{"compound": "single Rh adatom at a B-type step on Rh(111) with Ti in every other edge site", "method": "PBEsol", "remark": "the same calculation in r2SCAN+rVV10 missed its lab check on barriers; the adatom is metastable, as it's lower once it enters or rearranges the surface; the added element's arrangement is assumed", "diffusion barrier for hops on the terrace above the step [eV]": 0.202, "diffusion barrier for hopping along the lower step edge [eV]": 0.593, "energy barrier for an adatom at the upper step edge to hop down to the lower terrace [eV]": 0.794, "step-edge (Ehrlich–Schwoebel) barrier for interlayer hopping, descent saddle minus terrace saddle [eV]": 0.073, "push-out barrier for step descent, from the upper edge [eV]": 0.012, "Ehrlich-Schwoebel (ES) barrier, exchange mechanism, as descent saddle minus terrace saddle [eV]": -0.709}